First-principles data

AlNbO4 in C2/c, neutral H interstitial, 24-atom cell by HSE06 (remark: doubtful: the result may have an error that comes from the set-up or the analysis) => largest local magnetic moment (spin contribution) 0.556 μB
Mg₂Cd₃S₄Te(112̄0) slab in R3m, #160, 4.2 Å film by HSE06 => calculated bandgap energy 3.28 eV
In2AlTe4 in I-42m, (101) surface, 11.3 Å film by PBEsol => surface energy σ 0.30 J m-2
LaCoC₂ in Amm2, #38, Ru replacing Co (Ru_Co), 1 in 8 by r²SCAN => substitution energy 0.37 eV
SrCa₃O₄ in Pm3̄m, #221 by AM05 => calculated largest energy gap near the Fermi level 3.297 eV, calculated gap between the highest occupied and lowest unoccupied levels 3.297 eV
YV2Pd9 in P4/mmm, neutral Pd vacancy (site 1 of 4), 24-atom cell by r²SCAN => D(E) averaged from about 0.4 eV below to about 0.4 eV above EF 0.789 states/eV per atom, near-EF spin polarization 59.37 %, total spin magnetic moment of the cell 5.081 μB, largest local magnetic moment (spin contribution) 1.509 μB
RuRhCoAl₃ in P3m1, #156, Cd replacing Al (Cd_Al) (next to 6 Al, 3 Co, 2 Rh and 3 Ru), 1 in 18 by rev-vdW-DF2 => D(E) averaged from about 0.4 eV below to about 0.4 eV above EF 0.364 states/eV per atom
Y₂C₃N₆ in C2/m, #12, Ge replacing N (Ge_N) (site 3 of 3), 1 in 18 by HSE06 => substitution energy 5.91 eV
KLiCu2Cl4 in I222, neutral Cl vacancy, 32-atom cell, from the pure elements by HSE06 => E_f 4.06 eV
Rb₂TiF₅(010) slab in Immm, #71, 15.8 Å film by PBEsol => workfunction 3.02 eV
Mn2FeSn in F-43m, (110) surface, 8.4 Å film by rMS-RPBEl => D(E) averaged from about 0.2 eV below to about 0.2 eV above EF 0.629 states/eV per atom, near-EF spin polarization -26.05 %, largest local magnetic moment (spin contribution) 4.024 μB
Au₈CuSn₂ in C2/m, #12 by PBEsol => D(E) averaged from about 0.4 eV below to about 0.4 eV above EF 0.324 states/eV per atom
Rb₂KTeH in P4/mmm, #123, Bi replacing Te (Bi_Te), 1 in 8 by HSE06 => substitution energy 2.59 eV
CaNiAsN in P4/nmm, #129 by HSE06 => D(E) averaged from about 0.4 eV below to about 0.4 eV above EF 0.294 states/eV per atom
Y5Fe2 in C2/c, (100) surface, 7.7 Å film by r²SCAN => average nearest-neighbour interatomic distance 2.609 Å, distance between the top and bottom atomic planes of the slab 6.542 Å, min. internuclear distance 2.504 Å
K₂HOCl in P2₁/m, #11 by SevenNet-0 (machine-learned potential) => G_VRH 5.70 GPa, polycrystalline Young's modulus (Hill) 15.23 GPa, VRH Poisson's ratio 0.335, vL (polycrystal) 3.444 km/s, shear sound speed (polycrystalline) 1.716 km/s, Debye characteristic temperature from elastic data 203.4 K
Sc₄AgZn₂Al in R3̄m, #166 by r²SCAN+SOC => D(E) averaged from about 0.2 eV below to about 0.2 eV above EF 0.653 states/eV per atom
La₂Cu₃AuAs₄ in P4̄m2, #115 by HSE06 (remark: doubtful) => D(E) averaged from about 0.4 eV below to about 0.4 eV above EF 0.133 states/eV per atom
CsHSe in R3m, #160, neutral native H interstitial (Hᵢ), 36-atom cell by SCAN+rVV10 => total spin magnetic moment of the cell 1 μB, largest local magnetic moment (spin contribution) 0.511 μB
CdHg3Se4 in Pmn21, Te substituting for Se (site 1 of 3), 1 in 16 by r²SCAN => unit cell dimension a 8.739 Å, b 7.594 Å, lattice constant c 7.178 Å, average bond length at the dopant site (4 nearest neighbors) 2.812 Å, per-atom volume change ΔV/V0 1.177 %
Sc₃Pd₂Al₃Si in P6̄2m, #189 by PET-MAD-S 1.6 (machine-learned potential) => volume 17.5 A^3/atom
Heusler MnCo₂Si, In replacing Co (In_Co), 12.5% In by HSE06 => D(E) averaged from about 0.4 eV below to about 0.4 eV above EF 0.151 states/eV per atom, near-EF spin polarization 74.17 %, total spin magnetic moment of the cell 24 μB, largest local magnetic moment (spin contribution) 3.754 μB
β-Lu₂Si₂O₇, Ba replacing Lu (Ba_Lu), 1 in 6 by MACE-MPA-0 (machine-learned potential) => substitution energy 3.78 eV
Au₃Ag₇Al in P3, #143, neutral Ag antisite on the Au site (Ag_Au), 33-atom cell by OFR2 => D(E) averaged from about 0.4 eV below to about 0.4 eV above EF 0.286 states/eV per atom